r2SCAN predicts that the rubidium lithium lutetium chloride Rb2LiLuCl6 (space group R-3m) has a crystal density of 3.438 g/cm3, an average nearest-neighbor distance ⟨dNN⟩ of 2.728 Å, a lattice parameter along the a axis of 7.234 Å, a lattice constant c of 36.17 Å and a mean distance d_avg of the 12 nearest atoms from the Rb site of 3.648 Å.